Calculated properties

Calculations on La₆Ge₂Si (space group No. 71) with r2SCAN meta-GGA yield an interband ε2 (0.5 eV) of 70, an interband ε2 (0.75 eV) of 45, an interband ε2 (1 eV) of 32, an interband ε2 (1.25 eV) of 31, an interband ε2 (1.5 eV) of 26 and an interband ε2 (2 eV) of 23.
Calculations on Pt₃Sr₇ (space group No. 62) with r2SCAN meta-GGA yield an interband ε2 (0.5 eV) of 48, an interband ε2 (0.75 eV) of 31, an interband ε2 (1 eV) of 27, an interband ε2 (1.25 eV) of 25, an interband ε2 (1.5 eV) of 18 and an interband ε2 (2 eV) of 11.
Calculations on Li5ScSn6 (space group P2/m) with r2SCAN meta-GGA yield an interband ε2 (0.5 eV) of 71, an interband ε2 (0.75 eV) of 60, an interband ε2 (1 eV) of 45, an interband ε2 (1.25 eV) of 39, an interband ε2 (1.5 eV) of 35 and an interband ε2 (2 eV) of 22.
Calculations on InBa (space group No. 65) with r2SCAN meta-GGA yield an interband ε2 (0.5 eV) of 32, an interband ε2 (0.75 eV) of 24, an interband ε2 (1 eV) of 22, an interband ε2 (1.25 eV) of 21, an interband ε2 (1.5 eV) of 20 and an interband ε2 (2 eV) of 15.